## Pt4Pb (I4/m)
LAK results
mean atomic volume: 17.9 Å^3/atom

## CsIBr2 (P63/mmc)
LDA results
mean atomic volume: 54.6 Å^3/atom